First-principles data

According to PBEsol, manganese on the titanium site (next to 2 C and 4 N) in Ti₅CN₄ [I4/m] (6.67% Mn) has a near-Fermi-level density of states (DOS, window half-width ≈ 0.4 eV) of 0.440 states/eV per atom, a degree of spin polarisation around E_F of 5.85 %, a net spin magnetic moment per cell of 2.256 μ_B and a maximum site-projected spin moment of 2.174 μ_B. According to revPBE, nickel on the iridium site in C15 CaIr₂ (1 in 16) has a near-Fermi-level density of states (DOS, window half-width ≈ 0.4 eV) of 0.860 states/eV per atom. According to PBEsol, neutral antisite aluminum on the arsenic sublattice (site 1 of 3) in GaAl₇As₈ [C2/m] (32-atom cell) has a near-Fermi-level density of states (DOS, window half-width ≈ 0.4 eV) of 0.270 states/eV per atom. At the r²SCAN level, MnB₂VO₆ [R3̄] shows a near-Fermi-level density of states (DOS, window half-width ≈ 0.4 eV) of 0.284 states/eV per atom, a degree of spin polarisation around E_F of 100 % and a maximum site-projected spin moment of 3.983 μ_B. According to LDA, WTiS₄ [Imma] has a near-Fermi-level density of states (DOS, window half-width ≈ 0.4 eV) of 0.513 states/eV per atom. According to PBEsol, B2 CoFe [Pm-3m] (remark: doubtful) has a near-Fermi-level density of states (DOS, window half-width ≈ 0.4 eV) of 0.672 states/eV per atom and a degree of spin polarisation around E_F of -54.82 %. According to PBEsol, a neutral rubidium vacancy in vacancy-ordered double perovskite Rb₂WCl₆ [Fm3̄m] (36-atom cell) (remark: doubtful: the average over energy may be far from the value at the Fermi level itself, and can even change the other way) has a near-Fermi-level density of states (DOS, window half-width ≈ 0.4 eV) of 0.729 states/eV per atom. According to r²SCAN, Pb substituting for Hf in TiHfCN [R3m] (1 in 7) has a near-Fermi-level density of states (DOS, window half-width ≈ 0.4 eV) of 0.298 states/eV per atom. According to r²SCAN, GaAl [Pm] (remark: doubtful) has a near-Fermi-level density of states (DOS, window half-width ≈ 0.4 eV) of 0.314 states/eV per atom. At the PBEsol level, tungsten on the vanadium site in VMoB₄ [Pmmm] (1 in 4) shows a near-Fermi-level density of states (DOS, window half-width ≈ 0.4 eV) of 0.463 states/eV per atom. According to PBE, a (112̄0) thin film of vanadium monoselenide (VSe) (about 7 Å thick, with S for the outermost Se) has a near-Fermi-level density of states (DOS, window half-width ≈ 0.4 eV) of 1.025 states/eV per atom, a degree of spin polarisation around E_F of 47.63 % and a maximum site-projected spin moment of 1.841 μ_B. At the GFN1-xTB (tight binding) level, TiPtS₂Se₂ [P3̄m1] (remark: doubtful: it relaxed to a cell whose proportions differ from the given one's by over 8%) shows a near-Fermi-level density of states (DOS, window half-width ≈ 0.4 eV) of 0.887 states/eV per atom. According to PBE+D3(BJ), Sn2CGe [R3m] has a near-Fermi-level density of states (DOS, window half-width ≈ 0.4 eV) of 0.197 states/eV per atom. At the PBE+D3(BJ) level, 1T-zirconium ditelluride [P3̄m1] shows a near-Fermi-level density of states (DOS, window half-width ≈ 0.4 eV) of 0.341 states/eV per atom. According to PBE+D3, cubic Laves phase SrAl₂ has a near-Fermi-level density of states (DOS, window half-width ≈ 0.4 eV) of 0.491 states/eV per atom. At the r²SCAN level, a substitutional aluminum dopant in hcp indium [P6₃/mmc] (1 in 36) shows a near-Fermi-level density of states (DOS, window half-width ≈ 0.4 eV) of 0.463 states/eV per atom. According to PBEsol, germanium on the silicon site in CaCu₂Si₂ [I4/mmm] (25% Ge) has a near-Fermi-level density of states (DOS, window half-width ≈ 0.4 eV) of 0.321 states/eV per atom. At the GFN1-xTB (tight binding) level, a neutral carbon vacancy in Ge₇C [P4̄3m] (32-atom cell) shows a near-Fermi-level density of states (DOS, window half-width ≈ 0.4 eV) of 0.343 states/eV per atom. According to PBE, a neutral Si-on-Pt antisite in PtPdSi [F-43m] (24-atom cell) (remark: doubtful) has a near-Fermi-level density of states (DOS, window half-width ≈ 0.4 eV) of 0.469 states/eV per atom. According to r²SCAN, NbMoC₂ [Pmm2] has a near-Fermi-level density of states (DOS, window half-width ≈ 0.4 eV) of 0.570 states/eV per atom. According to r2SCAN+rVV10, palladium diarsenide (PdAs₂) [Pa3̄] has a near-Fermi-level density of states (DOS, window half-width ≈ 0.4 eV) of 0.202 states/eV per atom. At the r²SCAN level, tantalum on the niobium site in WC-type niobium mononitride (12.5% Ta) shows a near-Fermi-level density of states (DOS, window half-width ≈ 0.4 eV) of 0.092 states/eV per atom. At the r2SCAN+rVV10 level, delta-AuSn [P63/mmc] shows a near-Fermi-level density of states (DOS, window half-width ≈ 0.4 eV) of 0.320 states/eV per atom. At the WC level, LiCo3Fe3Si4 [R3m] shows a near-Fermi-level density of states (DOS, window half-width ≈ 0.4 eV) of 0.735 states/eV per atom, a degree of spin polarisation around E_F of -46.04 % and a maximum site-projected spin moment of 1.783 μ_B. According to PBEsol, carbon on the nitrogen site (5-fold site) in Sc₂AgTiN₄ [P6̄m2] (25% C) has a near-Fermi-level density of states (DOS, window half-width ≈ 0.4 eV) of 0.367 states/eV per atom. At the vdW-DF-cx level, sulfur on the selenium site (next to 1 Mo and 2 Nb) in NbMoSe₄ [Pmma] (1 in 16) (remark: doubtful: the cells may differ in a second way, such as a distortion that only some of them made, so their differences needn't come from the stated change) shows a near-Fermi-level density of states (DOS, window half-width ≈ 0.4 eV) of 0.454 states/eV per atom. According to r²SCAN, a neutral sulfur vacancy in NbMoS₂Se₂ [P6̄m2] (24-atom cell) (remark: doubtful) has a near-Fermi-level density of states (DOS, window half-width ≈ 0.4 eV) of 0.245 states/eV per atom. At the LAK level, tellurium on the antimony site (site 1 of 5) in In₄GaSb₅ [R3m] (20% Te) (remark: doubtful) shows a near-Fermi-level density of states (DOS, window half-width ≈ 0.4 eV) of 0.266 states/eV per atom. At the PBEsol level, a neutral Cd interstitial in Cd2SSe [R-3m] (28-atom cell) shows a near-Fermi-level density of states (DOS, window half-width ≈ 0.4 eV) of 0.104 states/eV per atom. At the PBEsol level, a neutral N-on-As antisite (site 1 of 3) in B2NAs [Pm] (24-atom cell) shows a near-Fermi-level density of states (DOS, window half-width ≈ 0.4 eV) of 0.166 states/eV per atom. At the PBE level, a neutral manganese vacancy in Cu3Au-type MnPt₃ (32-atom cell) shows a near-Fermi-level density of states (DOS, window half-width ≈ 0.4 eV) of 0.886 states/eV per atom, a degree of spin polarisation around E_F of 20.73 %, a net spin magnetic moment per cell of 29.68 μ_B and a maximum site-projected spin moment of 3.850 μ_B. According to PBE, KLiAg6Se4 [Cm] has a near-Fermi-level density of states (DOS, window half-width ≈ 0.4 eV) of 0.064 states/eV per atom.